Computed values

compound  case  theory  remark  absolute ²H quadrupole coupling constant C_Q, averaged over the 7 sites where the attached O is coordinated by 1 Ga and 1 Zn [MHz]  absolute ²H quadrupole coupling constant C_Q, averaged over the 3 sites where the attached O is coordinated by 1 Ga and 2 Zn [MHz]  absolute ²H quadrupole coupling constant C_Q, averaged over the 5 sites where the attached O is coordinated by 2 In and 1 Zn [MHz]  absolute ²H quadrupole coupling constant C_Q, averaged over the 11 sites where the attached O is coordinated by 1 In and 1 Ga [MHz]  size of the quadrupole coupling C_Q of ²H (mean over the 5 sites where its O is bonded to 1 In, 1 Ga and 1 Zn) [MHz]  absolute ²H quadrupole coupling constant C_Q, averaged over the 3 sites where the attached O is coordinated by 1 In and 1 Zn [MHz]
amorphous InGaZnO4  hydroxyl's H at interstitial H (charge -1; with two electrons trapped on metals)  LAK on r²SCAN geometries  such values missed their lab check, which had only other elements; a learned potential made the glass; some sites may ionize in a larger cell; some sites aren't minima in HSE06; most sites include a lasting rearrangement of the glass; most sites are probably less stable than at charge +1  0.214  0.257  0.244  0.238  0.226  0.247